## BaAgGe (barium silver germanide) [No. 187]
HSE06 results
computed band gap Eg: 0.00 eV

## Sr2Bi2O2S3 [No. 12]
PBEsol results
remark: without LO-TO splitting
ω_max(Γ): 560 cm⁻¹